According to r²SCAN, a Ga atom (bonded to 4 O; 3.27 Å from the defect) at interstitial H (charge -1; as a hydroxyl; nearest metals Zn at 2.4 Å, In at 2.6 Å, In at 2.6 Å, Zn at 2.8 Å and In at 3.2 Å) in am-InGaZnO4 (remark: not checked against measurements; a learned potential made the glass; it may ionize in a larger cell; metals trap two of the electrons, and in HSE06 such forms are almost never as stable as charge +1; includes a lasting rearrangement of the glass; without the cell's charged background, about 0.2 eV higher per unit of positive charge; with the core hole its sign may differ) has a Ga 1s binding energy shift without final-state effects, relative to the Ga average in the defect-free film of -0.28 eV and a Ga 1s BE shift (initial state only, same atom, defective minus pristine) of -0.15 eV.